{"formula": "Ta2MoSi2C5", "sg": "P3m1", "xc": "HSE12", "D(E) averaged from about 0.4 eV below to about 0.4 eV above EF [states/eV per atom]": 0.286}
{"formula": "delta-Pd2Al3", "case": "Ge_Al (11-fold site), site fraction 1/27", "xc": "hybrid DFT (HSE06)", "D(E) averaged from about 0.4 eV below to about 0.4 eV above EF [states/eV per atom]": 0.204}
{"formula": "Zr2Si", "sg": "P-62m", "xc": "DFT (r2SCAN)", "D(E) averaged from about 0.4 eV below to about 0.4 eV above EF [states/eV per atom]": 0.689, "polycrystalline shear modulus in the Voigt-Reuss-Hill approximation [GPa]": 76.47, "Young's modulus E in the Hill approximation [GPa]": 191.9, "C11 [GPa]": 234.2, "C12 [GPa]": 79.48, "C13 [GPa]": 90.17}
{"formula": "Zr3Fe2Ir", "sg": "P4/mmm", "xc": "DFT (r2SCAN)", "D(E) averaged from about 0.4 eV below to about 0.4 eV above EF [states/eV per atom]": 0.591, "spin polarization around the Fermi energy [%]": 15.92, "maximum site-projected spin moment [μB]": 1.422}
{"formula": "LiSr3Ru2O9", "sg": "P-3", "case": "neutral V_Ru, supercell of 45 atoms", "xc": "hybrid DFT (HSE06)", "D(E) averaged from about 0.4 eV below to about 0.4 eV above EF [states/eV per atom]": 0.289}
{"formula": "Mo3Ir", "sg": "Pm-3n", "case": "Hf_Mo, site fraction 1/24", "xc": "DFT (PBEsol)", "D(E) averaged from about 0.4 eV below to about 0.4 eV above EF [states/eV per atom]": 1.071}
{"formula": "La3Au2Cu4", "sg": "C2/m", "case": "neutral V_Au, supercell of 27 atoms", "xc": "HSE03", "D(E) averaged from about 0.4 eV below to about 0.4 eV above EF [states/eV per atom]": 0.613}
{"formula": "NbWIrO9", "sg": "P3", "case": "neutral O_i, supercell of 36 atoms", "xc": "MS-B86bl", "D(E) averaged from about 0.4 eV below to about 0.4 eV above EF [states/eV per atom]": 0.308}
{"formula": "La5IrGa2", "sg": "Pbam", "xc": "r²SCAN+D3(BJ)", "D(E) averaged from about 0.4 eV below to about 0.4 eV above EF [states/eV per atom]": 0.967}
{"formula": "Ca2RhPt3", "sg": "R-3m", "case": "Ir substituting for Pt, 1 in 12", "xc": "SOGGA", "D(E) averaged from about 0.4 eV below to about 0.4 eV above EF [states/eV per atom]": 0.489}
{"formula": "TiAl3-type Pd3In", "case": "Sb_Pd (site 2 of 2), doped with 16.7% antimony", "xc": "hybrid DFT (HSE06)", "D(E) averaged from about 0.4 eV below to about 0.4 eV above EF [states/eV per atom]": 0.299}
{"formula": "TiW7", "sg": "P-4m2", "case": "Cr_W (site 2 of 3), site fraction 1/28", "xc": "DFT (PBEsol)", "D(E) averaged from about 0.4 eV below to about 0.4 eV above EF [states/eV per atom]": 0.673}